First-principles data

At the GGA-PBEsol level, the Al5Fe2Ti (100) surface (space group I4/mmm) (5.9 Å thick film) shows a surface formation energy of 2.10 J/m². According to r²SCAN, a V_Cd^× center in CdO4Pd3 (space group Pm-3n) (cell size N_atoms = 32) has an average outward displacement of the defect's nearest neighbors of 0.137 Å and a maximum change in position of a host atom of 0.137 Å. At the HSEsol level, a 2D sheet of AlGaSe3 (space group C2/m) (number of layers: 2) shows an electron affinity χ of 4.27 eV. According to r²SCAN, a (010) slab of NiPt5 (roughly 12 Å in thickness, outermost Pt sites occupied by Cu) has a net magnetic moment μ of 0.30 Bohr magnetons per atom. According to r²SCAN+rVV10, B4Co9P2Pd (space group Cmme) (middle pair) (remark: doubtful: it includes the strain energy of another functional's geometry) has a defect pairing energy (negative when pairing is favourable) of -0.087 eV. At the LDA level, the Al5MnRh6 (010) surface (space group Cmmm) (18.9 Å thick film) shows a WF of 4.98 eV. According to r²SCAN, the Hg2ORb4 (010) surface (space group C2/m) (10.6 Å thick film) has a mean distance to the closest neighbouring atom of 2.729 Å, a film thickness (nucleus to nucleus) of 10.03 Å and a shortest interatomic contact of 2.511 Å. According to HSE06, a V_Se^× center (site 2 of 4) in Pb6Se4SnTe3 (space group Cm) (cell size N_atoms = 42) has a computed E_gap (HOMO-LUMO) of 0.462 eV.